When a freestanding 3.08 nm thick membrane with (100) surface orientation, made of cubic Ir (space group #225) (16 atomic layers, 300 K, current along [001]) is calculated with r²SCAN (remark: not checked against measurements), the ballistic conductance per unit width is 67.2 G₀/nm, the ballistic conductance per unit cross-sectional area is 1.69 ×10¹⁵ S/m², the area-normalized ballistic conductance relative to bulk is 0.835 and the conductivity relative to bulk at the same constant relaxation time is 0.701.
When a Zn atom (neighbours O at 1.93, 1.94, 2.05 and 2.05 Å; H at 1.87 Å; nearest metal Zn at 2.85 Å; 1.87 Å from the defect) at interstitial H (charge 0; as H on metal; nearest metals Zn at 1.7 Å, Zn at 1.9 Å, Zn at 2.5 Å, Zn at 3.1 Å and Zn at 3.1 Å) in amorphous ternary oxide containing indium and zinc in a mole ratio of 1 to 1 is calculated with HSE06 on r2SCAN geometries (remark: a learned potential made the glass; the structure isn't a minimum in HSE06; this form is never the stable one in HSE06), the spin-up minus spin-down s-electron count in the atomic PAW sphere is -0.010 electrons, the atomic p spin population (PAW sphere) is 0.000 electrons and the l = 2 spin population in the atom's PAW augmentation sphere is 0.044 electrons.
When a two-atom system of uncharged C and Re in free space (lowest electronic state found, relative to the separate atoms) is calculated with scalar-relativistic r2SCAN (remark: not checked against measurements; lacks spin-orbit coupling, which matters here), the two-body interaction energy at 0.8 Å separation is 123.8 eV, the two-body interaction energy at 0.9 Å separation is 70.16 eV, the two-body interaction energy at 1 Å separation is 38.49 eV, the two-body interaction energy at 1.1 Å separation is 19.43 eV, the two-body interaction energy at 1.2 Å separation is 7.998 eV and the two-body interaction energy at 1.3 Å separation is 1.149 eV.
We ran rev-vdW-DF2 on SiH3(NiPr2) adsorbed on bare Mo(110) (coverage 0.89 per nm², intact) (remark: at best metastable, as a reacted form is lower in r2SCAN+rVV10) and found that its minimum Si-Mo distance between adsorbate Si and surface Mo is 2.56 Å.